Computed values

With rigid-ion Morse (force field), we obtain for TiGe2O6 (C2) a volume of 17.6 Å3/atom.
Calculations on GaAlSr6N6 (P-6) with PET-OMat-S (machine-learned potential) yield a volume of 19.6 Å3/atom.